Simulation summary

B on Ru's site in amorphous Ru50Zr50, mean over sites
functional: RPBE on r2SCAN geometries
remark: not checked against measurements; a learned potential made the glass; sites were chosen for an easy hop of the host's atom
barrier to jump into a neighbouring Ru vacancy: 1.06 eV